CaMg2N2O8 (#147) by MACE-MPA-0 (machine-learned potential) → lowest optical phonon at the zone centre (negative if imaginary) -95.51 cm⁻¹
Ca2NbO4 (#139) by MACE-MPA-0 (machine-learned potential) → lowest optical phonon at the zone centre (negative if imaginary) -102.3 cm⁻¹
PtPdZn (#107) by GGA-PBEsol → lowest optical phonon at the zone centre (negative if imaginary) 113.2 cm⁻¹, resistivity from phonons at 300 K (in the basal plane) 3.362 μΩ cm, resistivity from phonons at 300 K (along c) 5.428 μΩ cm, electron-phonon coupling constant λ 0.165, electrons' mean free path at 300 K 23.44 nm
calcium indium oxide (CaIn2O4) (#63), +1.5% isotropic strain within the (100) plane by HSE → lowest optical phonon at the zone centre (negative if imaginary) 51.90 cm⁻¹